Calculated properties

Formula & Space group & Theory & Result & measured \\
\hline
O8P4 & C2/c & HSE06+D3 & volume 13.4 Å³ per atom & - \\
Sr2FeMoO6 & Fm-3m & DFT (r2SCAN) & density 5.72 g/cm³; energy above competing phases -4 meV/atom; cohesive energy 5.68 eV/atom; states at Fermi level 0.16 per eV per atom & Sr2FeMoO6 (double perovskite, P4/mmm): density 5714 kg/m³ \\
NaHS & P4/nmm & DFT (PBE) & formation energy -0.68 eV per atom & NaHS (R-3m): formation enthalpy -237.23 kJ/mol (298 K) \\
tetragonal tungsten bronze Ba3O15Ta5 & - & DFT (r2SCAN) & volume 13.8 Å³ per atom & - \\
NbVO3(OH) & Cc & r2SCAN+rVV10 & largest atomic moment 1.89 μB; size of the spin polarisation at Fermi level 100 %; lead of parallel spins over the best other order 4 meV per magnetic atom & - \\
Fe2O3 & Cc & r2SCAN+U & formation energy -1.63 eV per atom & Fe2O3 (haematite, R-3c): formation enthalpy -824.2 kJ/mol, or -1.708 eV/atom (298.15 K) \\
O6Pt3Zn & Cmmm & r2SCAN+rVV10 & volume 11.1 Å³ per atom & - \\
LiNbO3 & Fmm2 & DFT (r2SCAN) & density 2.90 g/cm³; energy above competing phases 159 meV/atom; cohesive energy 5.94 eV/atom & LiNbO3 (R3c): density 4.6 g/cm³ \\
La3O12V4 & Pmm2 & DFT (PBE) & density 5.94 g/cm³; energy above competing phases 55 meV/atom; cohesive energy 6.63 eV/atom; states at Fermi level 0.34 per eV per atom & - \\
Ag2EuF6 & P321 & DFT (r2SCAN) & mass that the first step gives off as F2 1.8 % & - \\
NaFe4O2N3 & Cmc21 & DFT (r2SCAN) & volume 12.0 Å³ per atom & - \\
Na2PdTe2 & Immm & DFT (r2SCAN) & density 4.93 g/cm³; cohesive energy 2.95 eV/atom & - \\